First-principles data

TiF4 in I4/mmm by r2SCAN → net magnetic moment μ 0.00 μB per atom
intermetallic Mn4Pd in I4/mmm by r2SCAN → mass density 7.31 g/cm3, energy relative to competing phases 7 meV/atom, cohesive energy of the solid 3.61 eV per atom, N(EF) 0.49 per eV per atom
barium monoferrite (BaFe2O4) in P-31m by PBE → mass density 4.70 g/cm3, energy relative to competing phases -85 meV/atom, cohesive energy of the solid 5.32 eV per atom; vs expt.: BaFe2O4 (hexagonal, P63/mmc): density 4.78 g/cm³ (298 K, X-ray)
LiAu5O8 (lithium gold oxide) in P-4m2 by r2SCAN → theoretical lowest direct bandgap 1.13 eV